First-principles data

We ran r2SCAN on the (11-20) facet of hexagonal Y<sub>2</sub>In (P6<sub>3</sub>/mmc) (Y<sub>2</sub>In termination above Y<sub>2</sub>In) and found that its work function Φ is 3.35 eV.